Al3Sc (scandium trialuminide) in Pm-3m, #221, random substitution of aluminum by antimony, c = 12.0/100 per lattice site, or 16% relative to Al sites only; DFT-PBEsol; atomic RMSD from ideal lattice sites 0.11 Å; greatest principal strain in any simulation cell with respect to the perfect crystal of equal volume, uncertain by ≤2 points 1.3 %